Simulation summary

Formula & Space group & System & Method & Remark & Substitutional energy [eV] \\
\hline
AlPt4Sc2Si3 & P-4m2 & indium at the silicon position (In_Si) (8-fold site), 1 in 12 & MS1 & doubtful: it includes the strain energy of another functional's geometry & 0.80 \\
Ti4SnTe8 & R-3m & Sb substituting for Te (4-fold site), 1 in 16 & DFT-r2SCAN & doubtful & 0.68 \\
HfGe3O8 & P2/m & silver at the germanium position (Ag_Ge) (site 2 of 2), 1 in 12 & r²SCAN+D3(BJ) & - & 6.94 \\
Ni4CaAsP2 & P4/mmm & selenium at the phosphorus position (Se_P), 1 in 8 & DFT-HSE06 & - & 0.24 \\
orthorhombic germanium monoselenide & - & cadmium at the germanium position (Cd_Ge), 1 in 16 & DFT-r2SCAN & doubtful: it includes the strain energy of another functional's geometry & -0.34 \\
HfZr3O & R-3m & S substituting for O, 1 in 7 & SevenNet-l3i5 (machine-learned potential) & - & 3.28 \\
nickel disilicide & Fm-3m & chromium at the nickel position (Cr_Ni), 1 in 16 & SevenNet-0 (machine-learned potential) & - & 0.67 \\
WNb3HfC5 & R3m & titanium at the tungsten position (Ti_W), 1 in 4 & DFT-r2SCAN & - & -3.01 \\
Al9PtMo2 & R3 & zinc at the aluminum position (Zn_Al) (site 3 of 5), 1 in 36 & DFT-HSE06 & - & 0.59 \\
L11 PtCu & R-3m & Ga substituting for Cu, 1 in 16 & DFT-HSE06 & doubtful: it includes the strain energy of another functional's geometry & -1.14 \\
D022 vanadium trialuminide & I4/mmm & rhenium at the aluminum position (Re_Al) (site 2 of 2), 1 in 27 & DFT-r2SCAN & - & 1.57 \\
SnBe2SiAs4 & I-4 & magnesium at the beryllium position (Mg_Be) (site 2 of 2), 1 in 10 & DFT-r2SCAN & - & -0.37 \\